Calculated properties

Formula, Case, Theory, Bader effective charge of an individual O atom at a distance of 3.1 Å from the defect center [e], Bader effective charge of an individual Hf atom at a distance of 3.3 Å from the defect center [e], Bader effective charge of an individual Hf atom at a distance of 3.4 Å from the defect center [e], Average Bader charge of 3 O atoms 3.4 Å from the defect center [e], Average Bader charge of 2 O atoms 3.8 Å from the defect center [e], Bader effective charge of an individual Hf atom at a distance of 4.3 Å from the defect center [e]
m-hafnium oxide, "sulfur–tantalum defect pair (S_{O}–Ta_{Hf}), charge +1, on the O site with 3 Hf at 2.04 to 2.14 Å", r²SCAN, -1.31, 2.66, 2.56, -1.35, -1.29, 2.66